Calculated properties

BaO4RbTa in P4/nmm, #129 was studied in r2SCAN+rVV10, where its cell volume per atom equals 16 Å³/atom.
Lu12NO41PZr11 in P1, #1 was studied in r2SCAN, where its cell volume per atom equals 14 Å³/atom.